{"compound": "InZnY2", "space_group": "Fm-3m, no. 225", "method": "HSE12", "density of states within about 0.2 eV of the Fermi energy [states/eV per atom]": 0.459, "mean Fermi velocity ⟨vF⟩ [10⁵ m/s]": 5.186}
{"compound": "MoRh", "space_group": "P4/mmm", "system": "-2.4% biaxial strain in the (001) plane", "method": "PBEsol+SOC", "density of states within about 0.2 eV of the Fermi energy [states/eV per atom]": 0.583, "mean Fermi velocity ⟨vF⟩ [10⁵ m/s]": 6.877}
{"compound": "GaRu3", "space_group": "Fm-3m, no. 225", "system": "keeping the Co3Ga lattice", "method": "r²SCAN", "remark": "doubtful", "density of states within about 0.2 eV of the Fermi energy [states/eV per atom]": 1.008}
{"compound": "Ti7Co", "space_group": "Im-3m", "method": "r2SCAN-L", "density of states within about 0.2 eV of the Fermi energy [states/eV per atom]": 1.906}
{"compound": "LiMnAu4Zn2", "space_group": "P4/mmm", "system": "on the lattice of MnFeAu4Zn2", "method": "r²SCAN", "density of states within about 0.2 eV of the Fermi energy [states/eV per atom]": 0.292, "electron spin polarization in an energy window around EF [%]": -15.34, "largest on-site spin moment [μB]": 4.179}
{"compound": "ZrHf3C2", "space_group": "Pm, no. 6", "system": "-2% [010] uniaxial strain", "method": "PBEsol", "density of states within about 0.2 eV of the Fermi energy [states/eV per atom]": 0.490, "energy difference ΔE with respect to the unstrained lattice [meV per atom]": 5.746, "tension-positive uniaxial stress [GPa]": -5.632}
{"compound": "Ga3PtRu2", "space_group": "P4/mmm, no. 123", "method": "HSE06", "density of states within about 0.2 eV of the Fermi energy [states/eV per atom]": 0.218}
{"compound": "PdZrSi3", "space_group": "P2/m, no. 10", "method": "PBEsol", "density of states within about 0.2 eV of the Fermi energy [states/eV per atom]": 0.237, "G_VRH [GPa]": 67.39, "E_Hill [GPa]": 175.2, "VRH Poisson's ratio": 0.300, "polycrystalline longitudinal elastic wave velocity vl [km/s]": 6.393, "aggregate shear-wave velocity VS [km/s]": 3.419}